Relaxed structures from a DFT study of these cases:
- solid Sr(C13H25N2)2 (C13H25N2 has SMILES CC(=CC(C)=NC(C)(C)C)[N-]C(C)(C)C); molecular crystal
- gaseous Sr(C13H25N2)2 (C13H25N2 has SMILES CC(=CC(C)=NC(C)(C)C)[N-]C(C)(C)C)

They can include metastable forms, forms that only their symmetry keeps from distorting, and reference structures, such as a clean host or a free molecule. Many lattices were held, and may come from another functional.

The crystal (Sr(C13H25N2)2), relaxed in rev-vdW-DF2 with the lattice free:
{"group": "P2_1/c", "cell": {"a": 10.414, "b": 11.408, "c": 23.79, "beta": 93.99}, "sites": [["C", "4e", 0.0066, 0.0114, 0.1348], ["C", "4e", 0.0297, 0.0104, 0.295], ["C", "4e", 0.0394, 0.6506, 0.8659], ["C", "4e", 0.0475, 0.0911, 0.6808], ["C", "4e", 0.0788, 0.5914, 0.6109], ["C", "4e", "1/12", 0.1767, 0.7294], ["C", "4e", 0.1129, 0.1949, 0.9328], ["C", "4e", 0.1304, 0.1775, 0.4531], ["C", "4e", 0.1361, 0.1137, 0.9842], ["C", "4e", 0.2133, 0.1713, 0.8894], ["C", "4e", 0.2158, 0.577, 0.6132], ["C", "4e", 0.2508, 0.2113, 0.613], ["C", "4e", 0.2599, 0.0883, 0.6379], ["C", "4e", 0.2946, 0.6066, 0.9905], ["C", "4e", 0.3051, 0.6238, 0.5756], ["C", "4e", 0.3156, 0.7223, 0.7617], ["C", "4e", 0.3174, 0.6947, 0.4483], ["C", "4e", 0.3506, 0.7303, 0.0011], ["C", "4e", 0.3821, 0.0325, 0.6336], ["C", "4e", 0.4099, 0.061, 0.3344], ["C", "4e", 0.4228, 0.5471, 0.5695], ["C", "4e", 0.4319, 0.7076, 0.2432], ["C", "4e", 0.444, 0.5579, 0.1676], ["C", "4e", 0.4653, 0.2039, 0.7733], ["C", "4e", 0.4829, 0.6329, 0.2939], ["C", "4e", 0.4975, 0.717, 0.0119], ["H", "4e", 0.0003, 0.2338, 0.62], ["H", "4e", 0.0038, 0.706, 0.7507], ["H", "4e", 0.0309, 0.5585, 0.237], ["H", "4e", 0.0534, 0.5567, 0.3985], ["H", "4e", 0.0538, 0.592, 0.9026], ["H", "4e", 0.0574, 0.0173, 0.8331], ["H", "4e", 0.0575, 0.1559, 0.483], ["H", "4e", 0.0631, 0.0724, 0.3287], ["H", "4e", 0.0658, 0.1332, 0.0155], ["H", "4e", 0.0746, 0.0758, 0.1541], ["H", "4e", 0.1158, 0.522, 0.7754], ["H", "4e", 0.1192, 0.1161, 0.4173], ["H", "4e", 0.1264, 0.0204, 0.973], ["H", "4e", 0.1332, 0.2447, 0.2152], ["H", "4e", 0.1347, 0.6696, 0.8505], ["H", "4e", 0.1477, 0.1325, 0.7614], ["H", "4e", 0.1719, 0.2179, 0.58], ["H", "4e", 0.1869, 0.2179, 0.8497], ["H", "4e", 0.1887, 0.611, 0.9848], ["H", "4e", 0.2121, 0.6903, 0.44], ["H", "4e", 0.2244, 0.0776, 0.88], ["H", "4e", 0.2267, 0.1631, 0.4742], ["H", "4e", 0.2327, 0.2229, 0.1454], ["H", "4e", 0.2336, 0.1268, 0.0045], ["H", "4e", 0.2384, 0.7169, 0.2722], ["H", "4e", 0.2517, 0.5006, 0.6372], ["H", "4e", 0.2783, 0.6631, 0.7275], ["H", "4e", 0.308, 0.204, 0.906], ["H", "4e", 0.3219, 0.5486, 0.0266], ["H", "4e", 0.3308, 0.5664, 0.9525], ["H", "4e", 0.3406, 0.2359, 0.5945], ["H", "4e", 0.3425, 0.668, 0.7989], ["H", "4e", 0.3544, 0.6047, 0.453], ["H", "4e", 0.3587, 0.7337, 0.411], ["H", "4e", 0.3606, 0.053, 0.2921], ["H", "4e", 0.3718, 0.2453, 0.7788], ["H", "4e", 0.376, 0.5108, 0.8604], ["H", "4e", 0.3787, 0.1443, 0.3523], ["H", "4e", 0.4073, 0.5725, 0.3064], ["H", "4e", 0.4169, 0.0344, 0.0938], ["H", "4e", 0.4306, 0.5231, 0.5251], ["H", "4e", 0.4327, 0.08, 0.2155], ["H", "4e", 0.4472, 0.0804, 0.6078], ["H", "4e", 0.4496, 0.137, 0.74], ["H", "4e", 0.4512, 0.199, 0.9897], ["H", "4e", 0.4648, 0.1588, 0.5201], ["H", "4e", 0.4796, 0.1764, 0.4465], ["H", "4e", 0.4877, 0.0926, 0.916], ["H", "4e", 0.4884, 0.1903, 0.17], ["H", "4e", 0.4976, 0.159, 0.8129], ["N", "4e", 0.0224, 0.687, 0.5895], ["N", "4e", 0.1635, 0.035, 0.6611], ["N", "4e", 0.2843, 0.7248, 0.5493], ["N", "4e", 0.3783, 0.6323, 0.1971], ["Sr", "4e", 0.1908, 0.6697, 0.1278]]}

A free molecule (26 C, 50 H, 4 N and 1 Sr atoms), relaxed in rev-vdW-DF2:
81
pbc="F F F"
H 3.562 3.628 -2.281
H 3.918 2.554 -3.644
H 4.317 2.038 -1.985
H 3.078 -0.081 -2.78
H 2.542 0.705 -4.299
H 1.345 0.001 -3.184
H 0.136 2.225 -3.118
H 1.353 2.925 -4.216
H 0.986 3.722 -2.667
H 2.242 -2.185 3.601
H 0.699 -2.398 2.724
H 1.929 -3.687 2.713
H 2.234 -3.927 0.326
H 2.272 -2.483 -0.728
H 0.789 -2.896 0.2
H 4.34 -1.715 0.483
H 4.261 -3.131 1.573
H 4.351 -1.487 2.248
H -0.777 2.844 0.601
H -2.209 3.848 0.924
H -2.308 2.544 -0.293
H -4.316 1.63 0.92
H -4.173 2.909 2.163
H -4.241 1.197 2.644
H -2.058 1.722 3.961
H -1.786 3.322 3.248
H -0.562 2.043 3.036
H -0.569 -2.729 -3.166
H -1.858 -2.65 -4.395
H -2.034 -3.731 -3
H -4.216 -2.622 -2.098
H -4.221 -1.726 -3.635
H -4.317 -0.846 -2.081
H -2.365 0.589 -2.746
H -0.849 -0.168 -3.33
H -2.323 -0.268 -4.315
H 3.393 3.934 -0.008
H 1.862 4.254 0.82
H 1.925 4.266 -0.958
H 2.585 1.4 3.696
H 3.32 -0.204 3.504
H 1.593 -0.069 3.872
H -1.424 -0.422 3.945
H -3.162 -0.217 3.676
H -2.453 -1.844 3.635
H -3.127 -3.941 -1.018
H -2.369 -4.284 0.547
H -1.381 -4.223 -0.934
H 1.885 2.526 2.071
H -1.823 -2.767 1.868
N 1.818 1.523 -1.107
N 1.953 -0.65 1.06
N -1.908 0.506 1.244
N -1.857 -1.393 -1.17
C 3.576 2.578 -2.597
C 2.3 0.551 -3.235
C 1.108 2.745 -3.156
C 1.783 -2.595 2.693
C 1.893 -2.884 0.226
C 3.927 -2.09 1.432
C -1.879 2.826 0.682
C -3.854 1.891 1.884
C -1.645 2.24 3.087
C -1.662 -2.748 -3.315
C -3.861 -1.707 -2.593
C -1.947 -0.279 -3.28
C 2.306 3.766 -0.059
C 2.418 0.389 3.303
C -2.282 -0.794 3.363
C -2.232 -3.762 -0.408
C 2.201 1.893 -2.482
C 2.391 -2.014 1.399
C -2.321 1.82 1.765
C -2.327 -1.582 -2.553
C 1.882 1.752 1.301
C -1.843 -1.91 1.192
C 1.987 2.273 -0.029
C 2.087 0.43 1.814
C -2.013 -0.656 1.867
C -1.982 -2.273 -0.184
Sr -0.013 0.028 -0.267

A free molecule (26 C, 50 H, 4 N and 1 Sr atoms), relaxed in rev-vdW-DF2:
81
pbc="F F F"
H 3.204 4.326 -1.374
H 3.596 3.659 -2.967
H 4.121 2.801 -1.496
H 3.05 0.83 -2.791
H 2.366 1.921 -4.039
H 1.298 0.835 -3.116
H -0.107 2.82 -2.456
H 0.98 3.919 -3.342
H 0.606 4.224 -1.627
H 0.908 -2.838 -0.563
H 2.336 -2.142 -1.402
H 2.389 -3.806 -0.75
H 4.431 -1.623 -0.104
H 4.442 -3.271 0.591
H 4.509 -1.848 1.659
H 2.176 -4.193 1.626
H 0.91 -2.996 2.009
H 2.484 -2.955 2.858
H -0.857 2.741 0.876
H -2.326 3.664 1.267
H -2.363 2.476 -0.067
H -4.359 1.394 1.022
H -4.275 2.55 2.385
H -4.291 0.798 2.697
H -2.154 1.277 4.099
H -1.91 2.94 3.535
H -0.651 1.713 3.234
H -0.457 -2.51 -3.378
H -1.719 -2.316 -4.621
H -1.925 -3.52 -3.336
H -4.114 -2.504 -2.355
H -4.107 -1.491 -3.817
H -4.23 -0.736 -2.2
H -0.745 0.056 -3.333
H -2.206 0.042 -4.342
H -2.272 0.759 -2.705
H 3.18 3.977 0.894
H 1.692 3.942 1.853
H 1.631 4.42 0.14
H 2.707 0.502 3.854
H 3.486 -0.968 3.234
H 1.773 -1.007 3.683
H -1.427 -0.828 3.891
H -3.17 -0.673 3.62
H -2.392 -2.258 3.444
H -1.257 -4.178 -1.329
H -3.009 -3.921 -1.383
H -2.238 -4.394 0.143
H 1.875 1.965 2.599
H -1.735 -2.994 1.601
N 1.726 1.811 -0.729
N 2.037 -0.837 0.804
N -1.921 0.317 1.28
N -1.783 -1.348 -1.298
C 3.304 3.392 -1.939
C 2.194 1.474 -3.047
C 0.804 3.435 -2.367
C 2.012 -2.787 -0.569
C 4.07 -2.242 0.731
C 1.997 -3.138 1.892
C -1.958 2.679 0.938
C -3.918 1.575 2.015
C -1.739 1.88 3.282
C -1.546 -2.514 -3.551
C -3.761 -1.551 -2.772
C -1.843 -0.059 -3.307
C 2.106 3.737 0.855
C 2.556 -0.383 3.223
C -2.263 -1.183 3.268
C -2.114 -3.783 -0.76
C 2.008 2.559 -1.967
C 2.532 -2.223 0.769
C -2.383 1.564 1.915
C -2.228 -1.421 -2.7
C 1.874 1.416 1.656
C -1.775 -2.08 1.007
C 1.891 2.267 0.504
C 2.158 0.019 1.806
C -1.99 -0.9 1.794
C -1.895 -2.316 -0.398
Sr -0.004 0.058 -0.253
